Formula	Space group	Theory	Result	measured
RbCuC2	P4/mmm	r2SCAN	m*_DOS (electrons) 1.5 m₀; conduction band effective density of states Nc at room temperature 4.4e+19 cm⁻³; ΔE to next CB 0.00 eV; effective mass (holes) 1.1 m₀; valence-band density-of-states effective mass 3.6 m₀; 300 K effective density of valence-band states NV 1.7e+20 cm⁻³	-
CsMnO2	C2/c	r²SCAN+U	m*_DOS (electrons) 0.86 m₀; conduction band effective density of states Nc at room temperature 2e+19 cm⁻³; energy separation to the next conduction band of the same spin 0.26 eV; effective mass (holes) 5.9 m₀; valence-band density-of-states effective mass 7.6 m₀; 300 K effective density of valence-band states NV 5.3e+20 cm⁻³	-
InO6Y3	R-3	r2SCAN	m*_DOS (electrons) 0.47 m₀; conduction band effective density of states Nc at room temperature 8.1e+18 cm⁻³; ΔE to next CB 1.20 eV; effective mass (holes) 3.6 m₀; valence-band density-of-states effective mass 11 m₀; 300 K effective density of valence-band states NV 9.2e+20 cm⁻³	-
Al2Se2IBr	Cm	r²SCAN+rVV10	m*_DOS (electrons) 1.8 m₀; conduction band effective density of states Nc at room temperature 6e+19 cm⁻³; ΔE to next CB 0.52 eV; effective mass (holes) 0.85 m₀; valence-band density-of-states effective mass 3.2 m₀; 300 K effective density of valence-band states NV 1.4e+20 cm⁻³	-
ordered Mg2Sn0.5Ge0.5	R-3m	r2SCAN	m*_DOS (electrons) 0.60 m₀; conduction band effective density of states Nc at room temperature 1.2e+19 cm⁻³; ΔE to next CB 0.18 eV; effective mass (holes) 0.30 m₀; valence-band density-of-states effective mass 0.89 m₀; 300 K effective density of valence-band states NV 2.1e+19 cm⁻³	-
Ca2MgO6Rh	P21/c	r2SCAN	m*_DOS (electrons) 2.1 m₀; conduction band effective density of states Nc at room temperature 7.8e+19 cm⁻³; energy separation to the next conduction band of the same spin 0.29 eV; effective mass (holes) 3.4 m₀; valence-band density-of-states effective mass 3.0 m₀; 300 K effective density of valence-band states NV 1.3e+20 cm⁻³	-
KO6SrWY	F-43m	r2SCAN	m*_DOS (electrons) 3.9 m₀; conduction band effective density of states Nc at room temperature 1.9e+20 cm⁻³; ΔE to next CB 0.00 eV; effective mass (holes) 2.4 m₀; valence-band density-of-states effective mass 7.8 m₀; 300 K effective density of valence-band states NV 5.4e+20 cm⁻³	-
Ba2BiO6Ru	Fm-3m	r2SCAN	m*_DOS (electrons) 3.8 m₀; conduction band effective density of states Nc at room temperature 1.8e+20 cm⁻³; energy separation to the next conduction band of the same spin 0.05 eV; effective mass (holes) 0.25 m₀; valence-band density-of-states effective mass 0.53 m₀; 300 K effective density of valence-band states NV 9.6e+18 cm⁻³	-
As2Se4Sr	P1	r²SCAN+rVV10	m*_DOS (electrons) 0.75 m₀; conduction band effective density of states Nc at room temperature 1.6e+19 cm⁻³; ΔE to next CB 0.49 eV; effective mass (holes) 1.2 m₀; valence-band density-of-states effective mass 3.2 m₀; 300 K effective density of valence-band states NV 1.4e+20 cm⁻³	-
O2Ti	P3121	r2SCAN	m*_DOS (electrons) 1.8 m₀; conduction band effective density of states Nc at room temperature 5.9e+19 cm⁻³; ΔE to next CB 0.17 eV; effective mass (holes) 2.9 m₀; valence-band density-of-states effective mass 7.6 m₀; 300 K effective density of valence-band states NV 5.3e+20 cm⁻³	O2Ti (anatase, I41/amd): hole mass = 0.8 m_e (298 K)
Mn3Fe2Ti(PO4)6	P1	r²SCAN+U	m*_DOS (electrons) 1.6 m₀; conduction band effective density of states Nc at room temperature 4.9e+19 cm⁻³; energy separation to the next conduction band of the same spin 0.15 eV; energy distance to the bottom of the conduction band of opposite spin 0.78 eV; valence-band density-of-states effective mass 17 m₀; 300 K effective density of valence-band states NV 1.7e+21 cm⁻³	-
BaO24P6Sn4	R-3	r2SCAN	m*_DOS (electrons) 0.55 m₀; conduction band effective density of states Nc at room temperature 1e+19 cm⁻³; ΔE to next CB 0.67 eV; effective mass (holes) 21 m₀; valence-band density-of-states effective mass 21 m₀; 300 K effective density of valence-band states NV 2.4e+21 cm⁻³	-
C16H12I2N4	P21/c	r²SCAN+rVV10	m*_DOS (electrons) 13 m₀; conduction band effective density of states Nc at room temperature 1.1e+21 cm⁻³; ΔE to next CB 0.00 eV; effective mass (holes) 2.3 m₀; valence-band density-of-states effective mass 5.9 m₀; 300 K effective density of valence-band states NV 3.6e+20 cm⁻³	-
N2OZr2	P1	r2SCAN	m*_DOS (electrons) 0.68 m₀; conduction band effective density of states Nc at room temperature 1.4e+19 cm⁻³; ΔE to next CB 0.66 eV; effective mass (holes) 2.8 m₀; valence-band density-of-states effective mass 4.7 m₀; 300 K effective density of valence-band states NV 2.5e+20 cm⁻³	-
C32H36AsClNO4Rh	P1	r²SCAN+rVV10	m*_DOS (electrons) 7.9 m₀; conduction band effective density of states Nc at room temperature 5.6e+20 cm⁻³; ΔE to next CB 0.04 eV; valence-band density-of-states effective mass 20 m₀; 300 K effective density of valence-band states NV 2.3e+21 cm⁻³; VB1–VB2 splitting 0.49 eV	-
Li3FeRhO5	P-1	r²SCAN+U	m*_DOS (electrons) 11 m₀; conduction band effective density of states Nc at room temperature 8.6e+20 cm⁻³; energy separation to the next conduction band of the same spin 0.00 eV; effective mass (holes) 14 m₀; valence-band density-of-states effective mass 13 m₀; 300 K effective density of valence-band states NV 1.2e+21 cm⁻³	-